{"formula": "the gas-phase reaction TaMe5 + H2O → TaMe4(OH) + CH4", "xc": "transition-state theory on ωB97M(2)//PBE0-D3(BJ)", "remark": "not checked against measurements; the barrier from the reactants' complex may be much higher", "log10 of the reaction frequency per molecule (s⁻¹) in 100 Pa of co-reactant at 200 °C": 0.5, "log10 of the reaction frequency per molecule (s⁻¹) in 100 Pa of co-reactant at 300 °C": 0.8, "log10 of the reaction frequency per molecule (s⁻¹) in 100 Pa of co-reactant at 400 °C": 1.0}
{"formula": "gas-phase reaction Rh(Me-amd)3 + H2 → RhH(Me-amd)2 + HMe-amd", "case": "Me-amd: N,N'-dimethylacetamidinato", "xc": "transition-state theory on ωB97M-V//PBE0-D3(BJ)", "remark": "not checked against measurements; oxidative addition wasn't searched", "log10 of the reaction frequency per molecule (s⁻¹) in 100 Pa of co-reactant at 400 °C": -2.8}